DFT results

According to PBEsol on HSE06 geometries, the oxygen self-interstitial (Oᵢ) in monoclinic ZrO₂ [P2₁/c, monoclinic] (charge +1, spin 1/2, about C1 symmetry, nucleus: Zr with 8 O at 2.05 to 2.79 Å, 2.79 Å from the atom with the most spin) (remark: this charge is never the stable one; the isotropic part is numerically unsure by about 3 MHz; the isotropic part lacks core polarization) has an a_iso(⁹¹Zr) of -4.64 MHz.